## Y$_{2}$NiAl$_{4}$Ge$_{2}$ (No. 139)
DFT-r2SCAN results
orbital-resolved DOS at E$_{F}$ for Y 4d (eV⁻¹ per Y atom): 0.61
orbital-resolved DOS at E$_{F}$ for Ni 3d (eV⁻¹ per Ni atom): 0.23
orbital-resolved DOS at E$_{F}$ for Al 3p (eV⁻¹ per Al atom): 0.14
orbital-resolved DOS at E$_{F}$ for Ge 4s (eV⁻¹ per Ge atom): 0.012
orbital-resolved DOS at E$_{F}$ for Ge 4p (eV⁻¹ per Ge atom): 0.25

## Li3P7 (P212121)
DFT-r2SCAN results
E_above_hull: 3 meV atom⁻¹
cohesive energy: 3.28 eV atom⁻¹
calculated density: 2.00 g/cm³

## NaCuCo$_{2}$Cl$_{6}$ (No. 15)
r2SCAN+U+rVV10 results
maximum local spin magnetic moment μ$_{spin}$ within a sphere: 2.57 μ_B
E(best non-AM order) − E(best AM order): -0.6 meV per magnetic atom

## KPbCu$_{2}$Br$_{6}$ (No. 1)
r2SCAN+rVV10 results
net magnetization: 0.10 μB per atom